DFT results

According to MACE-MPA-0 (machine-learned potential), Ga₃InP₃Sb (R3m, #160) has a Voigt–Reuss–Hill shear modulus of 21.53 GPa, a polycrystalline Young's modulus (Hill) of 57.46 GPa, an elastic constant C11 of 83.14 GPa, an elastic constant C12 of 31.02 GPa, an elastic constant C13 of 49.17 GPa and an elastic constant C33 of 111.3 GPa.

At the r2SCAN level, ScHgOSe (C2/m, #12) (remark: without LO-TO splitting) shows a highest phonon wavenumber at q = 0 (without LO–TO splitting) of 581 1/cm.

According to PBEsol, GaRe₅ (Cmmm, #65) has a min. optical phonon freq. at Γ (imag. as negative) of 76.22 1/cm.

At the HSE06 level, Cu₄In₃LaO₈ (R3̄m, #166) shows a calculated energy gap of 2.12 eV.

At the LDA level, antiperovskite Mg₃NBi shows a ΔE_f of -0.78 eV per atom.

At the vdW-DF-cx level, TiNb₂HfN₂ (Pm, #6) (remark: doubtful: it includes the strain energy of another functional's geometry) shows a ΔE_f of -1.27 eV per atom.

According to PBEsol, CdHgSeTe (P3m1) has a ΔE_f of -0.29 eV per atom.

According to r2SCAN, Pd₄Nb (I4/m, #87) (biaxially strained by -1.5% in the (001) plane, cell otherwise fixed) (remark: without LO-TO splitting) has a highest phonon wavenumber at q = 0 (without LO–TO splitting) of 212 1/cm.

At the SOGGA level, WPd₃Se₅ (R3, #146) shows a density of states within about 0.2 eV of the Fermi energy of 0.458 states/eV per atom.

According to r2SCAN, ordered Sn₀.₁₂₅Si₀.₃₇₅Ge₀.₅ (P3m1, #156) (at 0.5 GPa) has a min. optical phonon freq. at Γ (imag. as negative) of 48.85 1/cm.

According to HSE06, SnBaNa₂Br₆ (R3, #146) has a calculated E_g^dir of 4.298 eV.

According to r2SCAN, Al3As2N (Cmc21) has a density of 3.849 g/cm^3, a mean nearest-neighbour (NN) spacing of 2.100 angstrom, a unit cell dimension a of 11.18 angstrom, a unit-cell edge length b of 6.346 angstrom, a lattice parameter c of 5.955 angstrom and an average distance from N to its 4 nearest neighbors of 1.937 angstrom.